Computed values

pristine rutile TiO2(110), surface Ti atom (bonded to 5 O, and to Cl of the adsorbate; 1.3 Å below the adsorbate-free surface's top heavy atom; one of 3 alike) beside the adsorbed product of the step TiCl4 → TiCl3* + Cl*, surface coverage 0.87 nm⁻² | r2SCAN ΔSCF on r2SCAN+rVV10 geometries (remark: its lab check passed, but had no case like this; the product may have lower forms; less sure for a transition metal in a compound) | Ti 2p3/2 initial-state shift vs. the substrate line: 0.20 eV